CaF2 (Fm-3m), O atom occupying a F lattice site paired with a Ca monovacancy, most favourable atomic arrangement for each defect charge by hybrid DFT (HSE06) (remark: the supercell may bias an open shell's anisotropy; not checked against measurements) => minimum principal component of the elastic dipole tensor, charge state -2, Fermi level at the valence band maximum (positive for expansion) 10.7 eV, P2 (principal elastic dipole components ordered P1 ≤ P2 ≤ P3, positive = expansive), q = -2, EF = E_VBM 10.9 eV, largest eigenvalue of the defect force-dipole tensor at charge -2, with the Fermi level at the valence band edge (positive when the defect expands the lattice) 11.0 eV
gas-phase reaction Pb(OiPr)2 → PbH(OiPr) + Me2CO by transition-state theory on ωB97M(2)//PBE0-D3(BJ) (remark: not checked against measurements; the saddle lies below the separated products) => log10(k∞/s⁻¹) at 200 °C 1.4, log10(k∞/s⁻¹) at 300 °C 3.5, log10(k∞/s⁻¹) at 400 °C 5.0
splitting of surface-bound MoBr4 into surface-bound MoBr3 and one bromine adatom on the (001) face of beta-Mo2N terminated by molybdenum and nitrogen by harmonic transition-state theory on rev-vdW-DF2 (remark: this method missed its lab check on barriers; it probably has a faster way to split; a reactant or product has no intact minimum) => log₁₀ of the forward rate constant kf (s⁻¹) at 200 °C 8.0, log₁₀ of the forward rate constant kf (s⁻¹) at 300 °C 8.9, log₁₀ of the forward rate constant kf (s⁻¹) at 400 °C 9.5, base-10 logarithm of the reactive sticking coefficient at 300 °C 0.0
a-SiO2 surface at a coverage of 4.1 OH/nm², band of the scissor of SiH2 bonded to two O (one mode per cell) at the reacting site after the step O-H* + O-SiH3* → (O)2SiH2* + H2 (earlier: SiH3(NiPr2) binds at O-H and loses NiPr2 as HNiPr2), computational cell 1.5 nm² in area by r2SCAN+rVV10 (remark: not checked against measurements; one small patch, and a learned potential made the glass; the product may have lower forms) => infrared intensity I⊥ (per cell, field perpendicular to the surface plane) 85 km/mol
the aqueous oxidation of the Si-Si bond of Si(GeH3)2(OH)-SiH3 (a cluster model of SiGe) by peracetic acid, 3 further explicit waters, etchant at 1 mol/L, an alternative to the lowest path found, multistep oxidation by r2SCAN-D4/SMD//B3LYP-D4 (remark: this method missed its lab check) => free energy of activation ΔG_act (25 °C, max. rise from reactants or any prior minimum) 65.5 kJ mol⁻¹
reaction SiH2Cl2(a) → SiH2Cl(a) + Cl(a) on δ-Ni2Si(100), Ni termination, b < a < c axis convention by RPBE//rev-vdW-DF2 (remark: not checked against measurements) => reaction energy relative to isolated adsorbed species, without coadsorbate interactions -0.37 eV
180° DW on (31-40) in wurtzite-type ZnS, at -2% biaxial strain transverse to the polar axis, IDB* domain wall, kink-to-kink distance 3½ cells, step carried by the kinks already present by r2SCAN+rVV10 (remark: not checked against measurements; small changes of the gap are unreliable) => calculated band gap Eg (of a single domain, on the supercell's k-mesh) 2.8 eV, calculated band gap Eg (with the walls, on the supercell's k-mesh) 2.8 eV, valence band edge relative to the single-domain value 0.00 eV, CBM shift with respect to the single domain 0.05 eV
wurtzite GaN with 16.7% Y on the cation sublattice, (0001) film, -3% biaxial strain, one Ga40Y8N48 SQS by r2SCAN+rVV10 (remark: this method missed its lab check) => ion-clamped dielectric constant perpendicular to c 5.63, electronic dielectric constant along [0001] 5.91
missing O atom with N added, near the boundary of amorphous HfO2 on amorphous InGa3Zn2O8, depth in a-HfO2 = 0.2 Å, relative to interface 1 by hybrid DFT (HSE06) (remark: one site in one model; this method missed its lab check) => a_iso (14N, atom with the most spin, q = +3) 20.2 MHz
Mn + I system (two neutral atoms in free space), head-on approach along the lowest potential curve found, at the stated c.m. energy by scalar-relativistic ωB97M-V (remark: not checked against measurements) => r_min at 1 eV 1.951 Å, r_min at 3 eV 1.847 Å, r_min at 10 eV 1.650 Å, r_min at 30 eV 1.414 Å, r_min at 100 eV 1.124 Å, r_min at 300 eV 0.869 Å
the product complex of the gas-phase reaction Al(CH3CH(CH3)O)(CH3)2 + Si(OH)(CH3)(OSiH3)2 → Al(OSi(CH3)(OSiH3)2)(CH3)2 + CH3CH(CH3)OH, singlet; second reactant: a molecular model of a silanol beside a methyl; surface modeled: a low-k organosilicate by ωB97X-D3(BJ) => ΔS(298 K, 1 bar) relative to separated reactants -231.6 J/(mol K), net charge of the first reactant fragment from Hirshfeld population analysis 0.12 e
clean Au(111), ordered monolayer of the phosphonic acid C6H7O3P (R-PO(OH)2 → RPO3H* + ½ H2, R = phenyl), surface density 3.43 molecules per nm², 1 in each cell by r2SCAN+rVV10 on rev-vdW-DF2 geometries (remark: not checked against measurements; without the herringbone reconstruction) => energy change per molecule on reaction of the gas with the uncoated surface (negative if energy is released) -0.79 eV, bare-surface work function Φ0 5.26 eV
gas-phase reaction e + C(OH)2 → OH⁺ + C(OH) + 2e by B2GP-PLYP-D3(BJ)//ωB97X-D3(BJ) (remark: not checked against measurements) => minimum energy thermochemically required for the reaction at 0 K 17.50 eV
Mg/Ta co-substituted rutile TiO2 (2 Mg and 4 Ta per 12 f.u., each replacing one Ti), lowest arrangement found, stress-free, space group Cmmm by DFT (LDA) (remark: not checked against measurements) => calculated band gap Eg 2.1 eV
Ru + Pd system (two neutral atoms in free space), state: lowest found, energy reference: free atoms by scalar-relativistic PBE0 (remark: not checked against measurements) => interaction energy at a separation of 0.8 Å 553.0 eV, interaction energy at a separation of 0.9 Å 324.6 eV, interaction energy at a separation of 1 Å 195.6 eV, interaction energy at a separation of 1.1 Å 120.1 eV, interaction energy at a separation of 1.2 Å 74.54 eV, interaction energy at a separation of 1.3 Å 46.49 eV
polar orthorhombic (Pca21) ZrO2 with Gd on 6.25% of the cation sites and compensating vacancies on 1.56% of the O sites, (001) film at 0% biaxial strain, one quasi-random Zr30Gd2O63 cell, uniform polarization reversal with the polar and spacer layers swapping roles by r2SCAN+rVV10 => mean anion–cation relative displacement 0.522 Å, average dynamical charge per anion along the switching path -1.99 e
bimolecular gas-phase exchange reaction SiH3N(CH3)2 + Zn(C2H5)2 → SiH2(CH2CH3)(N(CH3)2) + ZnH(C2H5) by ωB97X-D3(BJ) => length of the first reactant's silicon–hydrogen bond undergoing reaction 1.49 Å, MBO of the reacting Si–H bond in reactant 1 0.95, atomic charge of Si in the first reactant from Hirshfeld population analysis 0.34 e, bond distance d(Zn–C) (reactant 2, reacting bond) 1.96 Å, Zn–C Mayer bond order in the second reactant (reacting bond) 0.97, Hirshfeld charge on Zn in the second reactant 0.48 e
an adlayer of PhMe on Mo(110), 1.12 nm² cell by r2SCAN+rVV10//rev-vdW-DF2 (remark: not checked against measurements; a forced packing, past saturation) => E_ads per adsorbate at 3.6 nm⁻² (average, negative = bound) -1.49 eV
MoSi2, step running along the [1-11] direction on the (110) facet, C11b structure, unreconstructed, one layer high, from the vicinal (4 3 -1) surface with terraces 13.7 Å wide, lowest-energy edge termination in PBEsol at midway chemical potentials, whose least coordinated atom is Si with 5 neighbours, stoichiometric, mean over the Mo atoms with 8 neighbours within 3.13 Å by DFT (PBEsol) => z − z_bulk (z along the outward normal of the vicinal surface) -0.11 Å, mean bond strain with respect to the bulk crystal -1.1 %, εd − EF (occupied states only) -2.38 eV
amorphous Al2O3 surface at a coverage of 7.2 F atoms per nm², F atom (bonded to W; one of 3 alike) of intact adsorbed WF6, adsorbed at an areal density of 0.90/nm² by r2SCAN ΔSCF on r2SCAN+rVV10 geometries (remark: its lab check passed, but had no case like this; one small patch, and a learned potential made the glass; the surface is metastable, as it has a lower form; a bond of the surface opens; less sure, as electrons probably drifted into a level that the hole pulls down) => F 1s XPS peak position on a binding-energy scale zeroed at the adsorbate-free surface's vacuum level and calibrated with one measured line 692.41 eV
β-Si3N4(0001) termination carrying 6.0 NH2 + 6.0 NH per nm², C atom (in C4H13N2Si; bonded to 3 H and N; one of 4 alike) of the adsorbed product of the step N-H* + SiH(NMe2)3 → N-SiH(NMe2)2* + HNMe2, adsorbed at an areal density of 0.67/nm² by PBEsol ΔSCF on r2SCAN+rVV10 geometries (remark: not checked against measurements; the product may have lower forms) => C 1s core-level shift (CLS) referenced to C with 3 H and one N as bonded neighbors in the free tris(dimethylamino)silane (3DMAS) molecule -0.90 eV
Rh2Si (Pnma), V_Rh-V_Si divacancy by RPBE + transition-state theory with r2SCAN vibrations (remark: the same calculation in r2SCAN missed its lab check on diffusion in compounds; a lower path may exist) => log10(D_defect,b / cm² s⁻¹) at 300 °C -10.8
bond scission of adsorbed CH3NHCHCH2 that gives CH3NHCCH2* and H* on rhodium (111) by optB88-vdW//rev-vdW-DF2 (remark: not checked against measurements) => reaction energy relative to isolated adsorbed species, without coadsorbate interactions 0.09 eV
the reaction SiH2F* → SiHF* + H* on Si-terminated NiSi2(111) by rev-vdW-DF2 => Si-H bond length in the transition state (breaking bond) 1.75 Å, ν_imag of the transition state (magnitude, slab frozen) 110 1/cm, total net Bader charge of the adsorbed species in the TS geometry -0.36 e, change in forward activation energy on including zero-point energy -0.06 eV
Mg at the Ir Σ11 (113) symmetric tilt GB with [1-10] tilt axis (fcc), replacing the most tightly squeezed iridium atom, one solute atom for every 0.86 nm² by DFT (r2SCAN) (remark: this method missed its lab check) => energy change on moving the solute from a substitutional site in bulk Ir to the segregation site 0.01 eV
m-HfO2, interstitial H paired with the O self-interstitial, charge 0, spin 1/2, about C1 symmetry, nucleus: Hf with 7 O at 2.03 to 2.26 Å, 2.19 Å from the atom with the most spin by r2SCAN on HSE06 geometries (remark: this charge is never the stable one) => local spin population from Voronoi analysis -0.010 electrons
clean Cu(111), reaction C2H5S* + H2 → EtSH + H* at a full inhibitor layer of ethanethiol (bound by EtSH → C2H5S* + ½ H2; 6.1 per nm²), supercell area 1.48 nm², p_gas = 10 Pa by transition-state theory on rev-vdW-DF2//r2SCAN+rVV10 (remark: r2SCAN+rVV10 missed its lab check on layers' densities and losses; a higher saddle may lie on the way) => log10 of the net turnover frequency in s⁻¹ at 150 °C, neglecting competing reactions -8.6, log10 of the net turnover frequency in s⁻¹ at 250 °C, neglecting competing reactions -6.4, log10 of the net turnover frequency in s⁻¹ at 350 °C, neglecting competing reactions -4.9, log10 of the net turnover frequency in s⁻¹ at 450 °C, neglecting competing reactions -3.8
amorphous gallium-zinc oxide (1:2 Ga:Zn), Zn atom (neighbours O at 1.92, 1.95, 2.04 and 2.10 Å; nearest metal Zn at 2.86 Å; 4.84 Å from the defect) at an O vacancy (charge +1; the missing O was bonded to 1 Ga and 2 Zn; nearest metals Zn at 1.6 Å, Ga at 1.8 Å, Zn at 2.4 Å, Ga at 3.2 Å and Zn at 3.4 Å) by HSE06 on r2SCAN geometries (remark: not checked against measurements; a learned potential made the glass; the isotropic part lacks core polarization; this form is never the stable one in HSE06) => isotropic ⁶⁷Zn hyperfine coupling constant 4.7 MHz, principal ⁶⁷Zn HFCC (smallest in magnitude) 3.9 MHz, principal ⁶⁷Zn HFCC (middle in magnitude) 4.2 MHz, largest-magnitude principal value of the ⁶⁷Zn hyperfine tensor 5.9 MHz
wurtzite Al0.75Sc0.25N with Ge on 18.8% of the cation sites and compensating vacancies on 6.25% of the cation sites, stress-free, one quasi-random Al24Sc12Ge9N48 cell, lowest unconstrained path found for polarization reversal in 48 formula units by r2SCAN+rVV10 => cell volume per cation at the saddle point 23.03 Å3, c/a at the transition state 1.534, calculated band gap Eg (at the transition state) 2.7 eV
monoclinic ZrO2 (P21/c), Cl on O's site next to a vacancy of O, charge -2, spin 1/2, on the O site with 4 Zr at a mean 2.21 Å and the O site with 3 Zr at a mean 2.09 Å, about C1 symmetry, nucleus: Zr with 7 O at 2.06 to 2.25 Å, 3.44 Å from the atom with the most spin by DD-PBE0 on HSE06 geometries (remark: not checked against measurements) => ⁹¹Zr nuclear quadrupole coupling constant (NQCC) -26.4 MHz
CH3CH(CH2)CH3 ligand loss from Al(CH3CH(CH2)CH3)Cl* to give AlCl* and CH3CH(CH2)CH3* on the Al-terminated γ-TiAl(110) surface by optB88-vdW//rev-vdW-DF2 (remark: the same calculation in rev-vdW-DF2 missed its lab check) => activation energy from the adsorbed reactant 0.42 eV
gas-phase dissociative electron attachment e⁻ + Ti(SMe)4 → Ti(SMe)3⁻ (rearranged) + SMe by r2SCAN-D4//ωB97X-D3(BJ) (remark: not checked against measurements) => minimum energy thermochemically required for the reaction at 0 K 1.92 eV